Computed values

With LDA, we obtain for the Ga6ScY2(10-10) surface (space group P6/mmm) (6.3 Å slab) a work function of 4.5 eV. Calculations on a cobalt dopant on a ruthenium site in In3RuY (space group Pm-3m) (on 1 of 6 sublattice sites) with r2SCAN+rVV10 yield a density of states N(E) averaged over approximately E_F ± 0.4 eV of 0.435 states/eV per atom.